Relaxed structures from a DFT study of interstitial H near the interface of amorphous HfO2 on monolayer WS2

They can include metastable forms and reference structures, such as a clean host or a free molecule. Learned potentials proposed many of the starting structures, and made any amorphous part.

A periodic cell (H9Hf46O96S32W16, net moment 1 μB), relaxed in r2SCAN+rVV10:
199
Lattice="12.6808 0 0 0 10.9819 0 0 0 19.6542" pbc="T T T"
S 7.643 1.415 1.443
S 1.358 1.392 1.521
S 4.507 1.401 1.532
S 2.931 4.132 1.545
S 6.093 4.137 1.513
S 9.29 4.117 1.51
S 12.457 4.117 1.515
S 1.366 6.876 1.503
S 4.507 6.907 1.54
S 7.689 6.893 1.49
S 10.871 6.853 1.466
S 2.961 9.645 1.515
S 12.491 9.629 1.48
S 6.11 9.652 1.534
S 9.309 9.668 1.524
S 10.861 1.378 1.553
W 9.274 5.967 3.047
W 10.93 8.673 3.031
W 12.481 0.44 3.077
W 2.926 0.484 3.097
W 6.12 0.507 3.088
W 9.164 0.549 3.071
W 1.349 3.214 3.104
W 4.52 3.228 3.096
W 7.681 3.208 3.063
W 10.867 3.227 3.092
W 2.94 5.967 3.091
W 6.112 5.978 3.069
W 12.448 5.962 3.06
W 1.373 8.707 3.062
W 4.533 8.732 3.094
W 7.697 8.718 3.059
S 10.832 1.365 4.637
S 9.269 4.149 4.634
S 6.12 4.154 4.635
S 12.445 4.152 4.649
S 1.355 6.88 4.638
S 4.538 6.89 4.644
S 7.705 6.895 4.619
S 10.852 6.869 4.606
S 9.316 9.622 4.562
S 12.477 9.592 4.611
S 1.331 1.377 4.655
S 4.519 1.397 4.659
S 7.648 1.435 4.699
S 2.946 4.144 4.668
S 2.941 9.623 4.652
S 6.133 9.638 4.653
H 8.984 10.112 6.659
H 11.358 7.441 6.873
H 8.972 3.402 7.141
O 2.471 2.043 7.254
O 11.903 10.673 7.298
O 12.032 2.589 7.374
H 6.269 5.437 7.397
O 12.174 7.519 7.386
O 9.137 10.758 7.362
Hf 10.702 1.195 7.503
O 1.578 4.762 7.633
O 6.664 6.31 7.562
O 3.622 6.629 7.641
O 5.311 3.88 7.789
O 4.294 9.788 7.85
O 8.917 2.838 7.934
O 1.9 9.774 8.009
Hf 3.086 0.523 8.338
O 5.149 1.097 8.281
Hf 3.581 4.736 8.263
Hf 1.022 2.854 8.353
O 11.031 4.99 8.385
Hf 12.647 9.294 8.43
O 7.539 8.968 8.494
Hf 6.572 2.599 8.648
Hf 0.112 5.837 8.58
Hf 3.251 8.213 8.671
Hf 5.964 10.212 8.86
O 1.301 7.508 9.12
O 7.481 0.68 9.258
O 1.027 1.12 9.327
Hf 7.179 7.035 9.263
O 10.427 0.737 9.426
O 9.097 6.426 9.417
O 10.692 8.843 9.424
Hf 9.084 10.059 9.396
O 2.994 3.199 9.592
O 7.449 4.42 9.568
Hf 9.586 4.394 9.603
O 5.276 8.073 9.61
O 0.638 4.264 9.956
O 3.661 5.582 10.157
O 3.149 0.183 10.349
O 0.435 9.697 10.395
O 5.939 2.549 10.526
O 12.175 6.545 10.469
O 11.119 3.194 10.579
O 3.051 8.294 10.827
O 5.771 10.574 10.8
Hf 10.188 7.351 10.927
O 8.424 8.532 10.858
O 8.547 2.667 11.016
O 6.5 6.231 11.117
Hf 1.152 0.523 11.212
Hf 0.878 7.931 11.219
Hf 10.292 1.569 11.306
Hf 4.615 6.947 11.334
O 8.857 10.925 11.32
Hf 7.091 1.074 11.423
Hf 2.889 4.02 11.421
O 10.232 5.337 11.39
Hf 6.828 4.171 11.556
Hf 12.174 4.68 11.623
Hf 4.018 10.165 11.866
O 1.485 5.485 12.004
O 1.768 2.318 12.114
O 11.611 8.27 12.132
O 12.02 0.775 12.213
O 4.852 4.305 12.266
O 5.248 8.598 12.518
O 2.054 10.245 12.531
Hf 8.216 9.299 12.762
O 6.823 2.442 13.048
O 9.25 7.395 13.005
O 4.489 0.593 13.102
O 8.179 4.685 13.053
O 1.491 7.901 13.108
O 3.751 6.568 13.186
O 7.11 10.889 13.191
O 9.776 1.703 13.298
O 12.28 3.605 13.382
O 9.907 9.845 13.544
O 2.766 4.058 13.689
O 12.184 6.2 13.736
Hf 1.797 6.085 14.011
Hf 11.003 7.987 14.036
Hf 11.15 0.386 14.145
Hf 1.328 2.613 14.156
O 6.025 5.98 14.213
Hf 8.497 3.011 14.291
Hf 4.63 4.504 14.444
Hf 8.061 6.287 14.421
Hf 5.03 7.773 14.372
O 7.197 8.329 14.44
Hf 1.59 9.488 14.421
Hf 5.873 0.898 14.46
O 12.236 9.616 14.538
O 1.721 0.567 14.705
O 3.52 9.06 14.904
O 4.784 2.54 15.127
Hf 11.534 4.711 15.142
O 10.02 6.178 15.184
O 0.925 4.585 15.337
O 12.435 1.792 15.358
O 10.155 3.241 15.469
O 7.816 4.54 15.529
O 3.425 5.857 15.507
O 1.265 7.548 15.494
O 7.509 1.784 15.56
O 5.686 10.285 15.676
O 10.192 0.537 15.839
H 0.004 6.875 15.757
O 9.997 8.706 15.916
O 2.265 2.638 16.125
O 5.248 7.792 16.409
O 12.054 6.496 16.458
O 7.891 6.947 16.517
O 5.299 4.537 16.601
Hf 7.084 8.888 16.62
O 1.677 9.712 16.71
Hf 1.3 0.772 16.751
Hf 3.935 9.566 16.884
Hf 11.217 2.099 17.064
Hf 4.25 2.514 17.102
O 11.807 4.101 17.147
Hf 10.181 7.121 17.156
O 8.094 10.512 17.163
O 3.362 0.578 17.301
Hf 1.229 4.032 17.311
O 12.095 0.14 17.43
Hf 7.231 5.07 17.361
Hf 10.279 10.205 17.396
Hf 7.743 1.545 17.537
Hf 3.848 6.014 17.478
Hf 0.975 7.851 17.453
O 5.799 1.605 17.913
O 1.674 5.97 17.879
O 3.1 7.972 17.883
O 0.548 2.26 18.021
O 11.691 8.428 17.969
O 7.873 3.43 18.132
O 3.26 4.039 18.054
O 9.757 1.253 18.209
O 9.188 5.662 18.249
O 5.675 9.441 18.166
O 9.033 8.521 18.29
O 5.708 6.063 18.538
H 5.879 10.252 18.652
H 9.55 4.925 18.758
H 5.868 6.733 19.215
H 8.948 8.426 19.248

A periodic cell (H9Hf46O96S32W16, net moment 1 μB), relaxed in r2SCAN+rVV10:
199
Lattice="12.6808 0 0 0 10.9819 0 0 0 19.6542" pbc="T T T"
S 7.636 1.437 1.441
S 1.35 1.415 1.518
S 4.499 1.423 1.529
S 9.283 4.138 1.509
S 12.448 4.138 1.512
S 2.924 4.154 1.541
S 6.087 4.16 1.511
S 1.357 6.9 1.498
S 4.501 6.93 1.538
S 7.681 6.913 1.486
S 10.862 6.874 1.463
S 2.954 9.668 1.512
S 6.103 9.675 1.53
S 9.303 9.691 1.518
S 12.485 9.653 1.478
S 10.854 1.401 1.551
W 9.266 5.989 3.045
W 10.923 8.695 3.026
W 2.919 0.506 3.094
W 6.113 0.529 3.084
W 12.474 0.463 3.075
W 9.157 0.571 3.068
W 1.343 3.237 3.101
W 7.674 3.23 3.062
W 10.86 3.249 3.09
W 4.513 3.251 3.093
W 2.932 5.99 3.086
W 6.104 6 3.067
W 12.44 5.984 3.057
W 1.366 8.73 3.058
W 7.69 8.74 3.054
W 4.527 8.755 3.091
S 10.824 1.386 4.635
S 6.112 4.176 4.634
S 9.261 4.171 4.633
S 12.438 4.175 4.646
S 1.348 6.902 4.633
S 4.53 6.913 4.641
S 7.698 6.918 4.616
S 10.845 6.891 4.603
S 2.934 9.645 4.649
S 9.309 9.644 4.558
S 12.47 9.614 4.608
S 6.127 9.66 4.65
S 1.324 1.399 4.653
S 4.512 1.419 4.656
S 7.641 1.456 4.697
S 2.938 4.167 4.664
H 8.989 10.114 6.664
H 11.356 7.45 6.862
H 8.976 3.406 7.147
O 2.485 2.062 7.248
O 11.896 10.682 7.288
O 12.024 2.597 7.362
H 6.278 5.436 7.406
O 12.171 7.53 7.378
O 9.137 10.76 7.369
Hf 10.694 1.203 7.509
O 1.586 4.777 7.632
O 6.682 6.306 7.569
O 3.629 6.629 7.669
O 5.318 3.882 7.804
O 4.298 9.805 7.845
O 8.921 2.838 7.937
O 1.899 9.796 8.001
Hf 3.096 0.545 8.335
O 5.161 1.103 8.284
Hf 1.016 2.867 8.335
Hf 3.587 4.732 8.28
O 11.022 5.008 8.374
Hf 12.645 9.305 8.416
O 7.551 8.967 8.5
Hf 0.111 5.846 8.581
Hf 6.585 2.601 8.656
Hf 3.243 8.236 8.657
Hf 5.974 10.213 8.856
O 1.292 7.53 9.113
O 7.49 0.677 9.266
O 1.023 1.135 9.315
Hf 7.194 7.033 9.269
O 10.434 0.736 9.432
O 9.107 6.43 9.435
O 10.701 8.84 9.432
Hf 9.094 10.055 9.405
O 2.988 3.189 9.6
O 7.465 4.418 9.577
Hf 9.599 4.4 9.607
O 5.289 8.088 9.599
O 0.593 4.261 9.912
O 3.708 5.546 10.185
O 3.149 0.205 10.348
O 0.425 9.721 10.383
O 5.95 2.545 10.533
O 12.2 6.547 10.488
O 11.117 3.187 10.589
O 3.054 8.309 10.797
O 5.773 10.574 10.797
Hf 10.205 7.351 10.947
O 8.433 8.53 10.867
O 8.552 2.659 11.029
O 6.5 6.227 11.124
Hf 1.151 0.542 11.196
Hf 0.872 7.968 11.214
Hf 10.297 1.562 11.319
Hf 4.625 6.979 11.306
O 8.866 10.92 11.332
Hf 7.1 1.069 11.433
Hf 2.972 3.974 11.446
O 10.252 5.337 11.394
Hf 6.853 4.163 11.57
Hf 12.193 4.664 11.616
Hf 4.024 10.184 11.862
O 1.525 5.402 11.986
O 1.784 2.308 12.124
O 12.03 0.774 12.226
O 11.619 8.274 12.154
O 4.896 4.229 12.31
O 5.222 8.605 12.53
O 2.045 10.235 12.504
Hf 8.225 9.289 12.772
O 9.255 7.387 13.012
O 4.494 0.6 13.108
O 6.852 2.426 13.062
O 8.197 4.677 13.067
O 3.776 6.529 13.142
O 1.532 7.873 13.088
O 7.109 10.872 13.193
O 9.792 1.696 13.313
O 12.306 3.621 13.396
O 9.914 9.83 13.562
O 2.799 4.024 13.711
O 12.225 6.217 13.729
Hf 1.849 6.023 13.946
Hf 10.998 7.97 14.077
Hf 11.152 0.368 14.158
Hf 1.324 2.604 14.162
O 6.033 5.965 14.219
Hf 8.521 3.011 14.311
Hf 8.06 6.285 14.43
Hf 5.021 7.744 14.375
O 7.186 8.319 14.437
Hf 1.598 9.495 14.386
Hf 5.888 0.883 14.473
Hf 4.664 4.472 14.468
O 12.251 9.584 14.56
O 1.721 0.551 14.695
O 3.497 9.024 14.911
O 4.785 2.508 15.152
Hf 11.568 4.787 15.171
O 10.016 6.195 15.181
O 0.958 4.603 15.347
O 12.437 1.766 15.361
O 10.192 3.28 15.464
O 7.818 4.535 15.543
O 3.456 5.875 15.477
H 0.381 7.097 15.477
O 1.31 7.503 15.467
O 7.511 1.792 15.578
O 5.669 10.272 15.677
O 10.175 0.553 15.837
O 9.976 8.729 15.939
O 2.25 2.61 16.131
O 12.033 6.641 16.431
O 5.236 7.783 16.412
O 7.873 6.945 16.513
O 5.292 4.524 16.603
Hf 7.071 8.886 16.632
Hf 1.267 0.742 16.749
O 1.619 9.669 16.693
Hf 3.9 9.534 16.89
Hf 11.207 2.121 17.051
Hf 4.225 2.484 17.112
O 11.821 4.138 17.154
Hf 10.19 7.133 17.172
O 8.064 10.53 17.174
O 3.326 0.544 17.311
Hf 1.226 4.02 17.318
O 12.063 0.137 17.431
Hf 7.216 5.079 17.367
Hf 10.237 10.225 17.411
Hf 3.826 6.019 17.467
Hf 0.861 7.817 17.482
Hf 7.719 1.56 17.559
O 5.772 1.586 17.929
O 1.628 5.962 17.888
O 3.059 7.948 17.871
O 0.521 2.248 18.013
O 3.248 4.039 18.044
O 11.645 8.449 18.066
O 9.741 1.285 18.202
O 7.833 3.441 18.161
O 9.179 5.662 18.244
O 5.646 9.432 18.168
O 8.978 8.531 18.287
O 5.676 6.067 18.535
H 5.843 10.253 18.643
H 9.54 4.927 18.754
H 5.827 6.746 19.204
H 8.883 8.44 19.244

A periodic cell (H9Hf46O96S32W16, charge -1), relaxed in r2SCAN+rVV10:
199
Lattice="12.6808 0 0 0 10.9819 0 0 0 19.6542" pbc="T T T"
S 1.334 1.282 1.532
S 4.482 1.285 1.527
S 7.66 1.283 1.494
S 10.86 1.285 1.529
S 6.067 4.029 1.504
S 9.272 4.019 1.499
S 12.45 4.022 1.518
S 1.35 6.774 1.514
S 4.472 6.783 1.543
S 7.661 6.775 1.489
S 10.86 6.768 1.482
S 2.915 9.523 1.514
S 6.071 9.525 1.53
S 9.269 9.54 1.511
S 12.454 9.525 1.485
S 2.907 4.028 1.554
W 9.255 5.863 3.043
W 10.868 8.602 3.043
W 2.91 0.365 3.101
W 6.08 0.373 3.082
W 9.248 0.381 3.067
W 12.434 0.352 3.09
W 1.332 3.107 3.113
W 4.502 3.113 3.097
W 7.669 3.119 3.052
W 10.852 3.125 3.081
W 2.912 5.859 3.113
W 6.087 5.862 3.069
W 12.442 5.861 3.071
W 1.334 8.598 3.069
W 4.497 8.61 3.098
W 7.666 8.601 3.061
S 7.664 1.299 4.632
S 10.825 1.285 4.639
S 6.103 4.037 4.633
S 9.25 4.044 4.621
S 7.681 6.776 4.618
S 10.832 6.773 4.602
S 9.267 9.498 4.588
S 12.434 9.495 4.626
S 1.315 1.264 4.66
S 4.502 1.281 4.66
S 2.928 4.028 4.678
S 12.425 4.049 4.651
S 1.327 6.779 4.66
S 4.519 6.775 4.654
S 2.908 9.51 4.658
S 6.098 9.521 4.652
H 8.998 10.118 6.683
H 11.225 7.458 7.011
O 2.467 2.057 7.238
H 9.002 3.432 7.16
O 12.049 2.594 7.35
O 11.898 10.676 7.285
O 9.14 10.8 7.349
H 6.275 5.459 7.432
O 12.108 7.532 7.393
Hf 10.716 1.208 7.545
O 1.574 4.782 7.618
O 6.683 6.334 7.557
O 3.62 6.652 7.617
O 5.312 3.907 7.783
O 4.292 9.815 7.825
O 8.923 2.838 7.927
O 1.895 9.796 7.987
Hf 3.083 0.54 8.334
O 5.151 1.121 8.266
Hf 3.578 4.76 8.267
Hf 1.031 2.873 8.362
O 11.004 4.994 8.361
Hf 12.644 9.303 8.439
O 7.545 9.001 8.474
Hf 0.09 5.841 8.578
Hf 6.575 2.622 8.66
Hf 3.247 8.237 8.653
Hf 5.96 10.234 8.856
O 1.289 7.525 9.069
O 7.483 0.708 9.243
O 1.033 1.133 9.319
Hf 7.185 7.07 9.268
O 10.452 0.747 9.444
O 9.099 6.456 9.428
O 10.686 8.879 9.422
Hf 9.077 10.088 9.408
O 2.973 3.233 9.583
O 7.451 4.442 9.562
Hf 9.585 4.421 9.629
O 5.278 8.109 9.581
O 0.608 4.29 9.939
O 3.669 5.606 10.139
O 3.163 0.2 10.334
O 12.157 6.574 10.442
O 0.446 9.71 10.389
O 5.93 2.576 10.522
O 11.116 3.223 10.592
O 3.043 8.31 10.789
O 8.419 8.572 10.844
O 5.786 10.598 10.787
O 8.549 2.689 10.999
Hf 10.192 7.383 10.95
O 6.491 6.264 11.101
Hf 1.162 0.544 11.221
Hf 0.877 7.927 11.204
Hf 10.3 1.598 11.328
Hf 4.6 6.984 11.325
O 8.858 10.966 11.312
Hf 7.083 1.107 11.434
Hf 2.879 4.061 11.435
O 10.236 5.367 11.396
Hf 6.818 4.204 11.56
Hf 12.179 4.713 11.657
Hf 4.028 10.216 11.883
O 1.485 5.536 11.969
O 1.769 2.35 12.096
O 11.624 8.283 12.139
O 12.033 0.793 12.21
O 4.845 4.336 12.252
O 5.25 8.634 12.473
O 2.082 10.294 12.528
Hf 8.253 9.344 12.76
O 4.563 0.689 13.028
O 6.848 2.499 13.034
O 8.188 4.727 13.024
O 9.268 7.439 12.979
O 1.483 7.95 13.067
O 3.739 6.619 13.164
O 7.147 10.936 13.195
O 9.808 1.751 13.304
O 12.303 3.64 13.382
O 9.955 9.884 13.509
O 2.764 4.086 13.674
O 12.188 6.216 13.691
Hf 1.778 6.156 14.049
Hf 11.042 7.995 14.071
Hf 11.182 0.412 14.162
Hf 1.32 2.651 14.16
O 6.016 5.999 14.177
Hf 8.544 3.081 14.285
Hf 5.044 7.813 14.336
Hf 4.625 4.523 14.44
Hf 8.048 6.336 14.383
O 7.192 8.368 14.372
Hf 1.606 9.481 14.44
Hf 5.901 0.959 14.455
O 12.23 9.627 14.591
O 1.696 0.595 14.689
O 3.592 9.184 14.818
O 4.774 2.562 15.128
O 9.989 6.242 15.126
Hf 11.562 4.864 15.221
O 0.936 4.622 15.349
O 12.432 1.829 15.354
O 1.418 7.588 15.435
O 7.52 1.868 15.538
O 10.185 3.349 15.474
O 7.808 4.582 15.508
O 3.446 5.859 15.487
O 5.738 10.383 15.676
O 10.161 0.617 15.811
O 9.785 8.792 15.872
O 2.262 2.654 16.119
O 5.313 7.883 16.335
O 7.843 6.962 16.45
O 11.945 6.636 16.469
O 5.287 4.546 16.609
Hf 7.133 8.956 16.58
Hf 1.285 0.771 16.739
O 1.661 9.731 16.651
Hf 3.933 9.566 16.848
Hf 11.225 2.152 17.053
Hf 4.231 2.517 17.106
Hf 10.101 7.19 17.108
O 11.83 4.15 17.193
O 8.069 10.629 17.192
O 3.35 0.594 17.312
Hf 1.231 4.045 17.317
Hf 7.184 5.133 17.326
O 12.053 0.187 17.399
Hf 0.791 7.835 17.387
Hf 10.216 10.251 17.36
Hf 7.743 1.644 17.511
Hf 3.794 6.035 17.46
O 3.174 7.95 17.753
O 5.802 1.643 17.936
O 1.639 5.98 17.852
O 11.427 8.576 17.919
O 0.548 2.268 18.034
O 3.249 4.033 18.082
O 5.687 9.497 18.141
O 9.74 1.372 18.209
O 7.812 3.519 18.174
O 9.146 5.726 18.247
O 8.787 8.549 18.229
O 5.677 6.177 18.511
H 5.886 10.367 18.519
H 9.524 4.939 18.655
H 5.828 7.024 18.95
H 1.056 8.448 19.198
H 8.627 8.414 19.168

A periodic cell (H9Hf46O96S32W16, charge -1), relaxed in r2SCAN+rVV10:
199
Lattice="12.6808 0 0 0 10.9819 0 0 0 19.6542" pbc="T T T"
S 1.364 1.409 1.542
S 7.677 1.409 1.524
S 10.874 1.413 1.537
S 6.096 4.148 1.542
S 9.286 4.136 1.529
S 12.468 4.14 1.531
S 1.371 6.892 1.527
S 7.681 6.898 1.517
S 10.874 6.882 1.495
S 2.958 9.659 1.54
S 9.282 9.662 1.525
S 12.474 9.651 1.497
S 4.514 1.415 1.556
S 2.94 4.15 1.572
S 4.508 6.915 1.571
S 6.1 9.656 1.562
W 10.887 8.719 3.049
W 2.934 0.496 3.122
W 6.105 0.499 3.116
W 9.273 0.502 3.084
W 12.456 0.481 3.091
W 1.355 3.231 3.124
W 4.526 3.238 3.127
W 7.692 3.239 3.089
W 10.875 3.243 3.101
W 2.94 5.984 3.123
W 6.111 5.985 3.102
W 9.278 5.983 3.066
W 12.459 5.98 3.081
W 1.365 8.725 3.081
W 4.527 8.737 3.125
W 7.692 8.725 3.087
S 9.28 4.165 4.649
S 7.708 6.901 4.647
S 10.857 6.897 4.616
S 9.301 9.621 4.604
S 12.459 9.618 4.624
S 1.329 1.39 4.673
S 4.521 1.407 4.692
S 7.696 1.417 4.664
S 10.85 1.401 4.653
S 2.944 4.155 4.697
S 6.125 4.161 4.669
S 12.448 4.171 4.668
S 1.349 6.903 4.665
S 4.536 6.899 4.682
S 2.928 9.638 4.677
S 6.126 9.644 4.684
H 9.018 10.15 6.731
H 9.06 3.414 7.142
H 11.229 7.353 7.084
O 2.455 2.05 7.228
O 11.812 10.678 7.239
O 12.013 2.604 7.322
H 6.27 5.412 7.45
O 12.134 7.494 7.386
O 9.073 10.855 7.384
O 6.708 6.278 7.54
Hf 10.674 1.232 7.621
O 3.599 6.639 7.636
O 1.574 4.813 7.659
O 5.283 3.891 7.801
O 9.004 2.828 7.916
O 4.254 9.781 7.852
O 1.864 9.776 7.955
O 5.081 1.101 8.285
Hf 1.002 2.892 8.322
Hf 3.57 4.755 8.324
O 11.024 5.066 8.336
Hf 3.02 0.521 8.357
Hf 12.608 9.31 8.357
O 7.523 9.001 8.463
Hf 6.514 2.593 8.715
Hf 0.121 5.87 8.672
Hf 3.264 8.199 8.711
Hf 5.933 10.226 8.833
Hf 7.166 7.076 9.245
O 1.295 7.574 9.157
O 7.404 0.719 9.278
O 0.979 1.146 9.254
O 9.082 6.452 9.401
O 10.62 8.841 9.374
Hf 9.031 10.074 9.45
O 10.403 0.716 9.503
O 7.489 4.331 9.548
O 2.916 3.212 9.597
Hf 9.609 4.452 9.566
O 5.266 8 9.575
O 0.49 4.239 9.921
O 3.67 5.569 10.19
O 0.271 9.807 10.267
O 3.058 0.17 10.358
O 12.221 6.593 10.55
O 5.809 2.596 10.559
O 10.99 3.201 10.618
O 8.406 8.532 10.85
O 5.734 10.453 10.76
Hf 10.181 7.377 10.937
O 3.117 8.282 10.875
O 8.388 2.611 11.142
O 6.56 6.189 11.055
Hf 1.048 0.574 11.167
Hf 0.862 8.152 11.227
O 8.712 10.932 11.35
Hf 10.143 1.586 11.373
O 10.215 5.374 11.36
Hf 4.689 6.879 11.448
Hf 6.853 1.054 11.529
Hf 2.969 3.962 11.483
Hf 6.861 4.167 11.566
Hf 12.157 4.686 11.68
Hf 3.978 10.093 11.873
O 1.521 5.287 12.037
O 1.784 2.276 12.125
O 11.574 8.342 12.128
O 11.936 0.8 12.197
O 4.894 4.488 12.29
O 1.746 10.103 12.334
O 5.538 8.488 12.43
O 4.788 0.785 12.731
Hf 8.164 9.289 12.776
O 9.226 7.402 13.014
O 6.749 2.509 13.119
O 8.172 4.704 13.073
O 1.416 7.792 13.075
O 3.736 6.658 13.316
O 7.139 10.907 13.309
O 9.753 1.695 13.364
O 12.265 3.543 13.387
O 9.893 9.822 13.539
O 12.114 6.114 13.631
O 2.861 3.968 13.717
O 3.659 9.489 13.746
Hf 1.8 6.025 14.015
Hf 11.047 7.959 14.049
Hf 11.163 0.315 14.117
Hf 1.335 2.579 14.153
Hf 8.465 3.005 14.294
O 5.982 6.121 14.279
Hf 8.015 6.305 14.428
Hf 4.985 8.049 14.411
Hf 1.717 9.384 14.385
Hf 5.773 0.864 14.461
Hf 4.679 4.553 14.517
O 7.23 8.396 14.545
O 12.299 9.587 14.501
O 1.789 0.507 14.668
O 4.748 2.495 15.17
Hf 11.527 4.745 15.164
O 9.972 6.149 15.17
O 12.455 1.707 15.346
O 0.915 4.51 15.31
O 1.352 7.49 15.407
O 7.44 1.746 15.526
O 10.133 3.25 15.505
O 7.739 4.522 15.525
O 3.347 5.683 15.597
H 3.384 8.482 15.555
O 5.447 10.13 15.593
O 10.184 0.518 15.82
O 9.994 8.686 15.891
O 2.264 2.562 16.134
O 11.991 6.486 16.447
O 7.886 6.901 16.549
O 5.265 7.741 16.503
Hf 7.082 8.811 16.648
Hf 1.286 0.681 16.71
O 5.294 4.485 16.659
O 1.684 9.629 16.669
Hf 11.218 2.052 17.026
Hf 4.211 2.431 17.131
Hf 10.184 7.074 17.121
Hf 3.888 9.451 17.085
O 8.044 10.495 17.109
O 11.822 4.044 17.16
Hf 1.217 3.955 17.29
Hf 0.815 7.681 17.277
O 12.079 0.074 17.413
O 3.312 0.521 17.401
Hf 7.209 5.041 17.372
Hf 10.262 10.159 17.351
Hf 7.748 1.52 17.475
Hf 3.804 5.942 17.516
O 5.806 1.502 17.908
O 1.609 5.881 17.893
O 0.539 2.178 18.011
O 3.055 7.862 17.99
O 11.619 8.412 17.976
O 3.241 3.954 18.111
O 9.74 1.221 18.2
O 7.832 3.394 18.159
O 5.691 9.493 18.224
O 9.193 5.626 18.273
O 8.956 8.51 18.267
H 5.875 10.401 18.52
O 5.686 6.006 18.605
H 9.585 4.831 18.652
H 5.855 6.789 19.141
H 8.857 8.343 19.209
